First-principles data

Compound & Symmetry & Case & Method & μn at 300 K from AMSET [cm² V⁻¹ s⁻¹] & AMSET electron mobility along the second-best axis at 300 K [cm² V⁻¹ s⁻¹] & POP share of the total electron scattering rate at 300 K (pure crystal) [%] & Fröhlich scattering rate for electrons in the pristine material at 300 K [per ps] & μe (n = 10¹⁹ cm⁻³, 300 K, AMSET) [cm² V⁻¹ s⁻¹] & Electron conductivity σn at 300 K (10¹⁹ electrons/cm³, AMSET) [S/cm] & experiment \\
\hline
LiNbO3-type ZnSnO3 & R3c & temperature: 300, bands: hse06, carriers: electrons, doping: 19 & AMSET (r²SCAN's bands fitted to HSE06's, with spin-orbit coupling) & 184 & 185 & 94 & 37.0 & 173 & 276 & ZnSnO3 (amorphous): electron mobility = 30 cm²/(V s) (film, equal parts ZnO and SnO2) \\
Cu6HfTaTe7I & R3m & temperature: 300, bands: hse06, carriers: electrons, doping: 19 & AMSET without the carriers' screening of phonons (r²SCAN's bands fitted to HSE06's, with spin-orbit coupling) & 25 & 24 & 77 & 28.0 & 12 & 19 & - \\
alpha-PbO2-type germanium dioxide & Pbcn & temperature: 300, bands: hse06, carriers: electrons, doping: 19 & AMSET (r²SCAN's bands fitted to HSE06's, with spin-orbit coupling) & 426 & 421 & 88 & 14.1 & 215 & 344 & - \\
Zn4SiO6 & I-42d & temperature: 300, bands: hse06, carriers: electrons, doping: 19 & AMSET (r²SCAN's bands fitted to HSE06's, without spin-orbit coupling) & 98 & 101 & 81 & 41.3 & 83 & 133 & - \\
GeSiBr & P63/mmc & temperature: 300, bands: hse06, carriers: electrons, doping: 19 & AMSET (r²SCAN's bands fitted to HSE06's, with spin-orbit coupling) & 631 & 947 & 71 & 12.6 & 321 & 515 & - \\
Sr4Sb2Te & I-42d & temperature: 300, bands: hse06, carriers: electrons, doping: 19 & AMSET without the carriers' screening of phonons (r²SCAN's bands fitted to HSE06's, with spin-orbit coupling) & 11 & 10 & 96 & 143.8 & 9 & 15 & - \\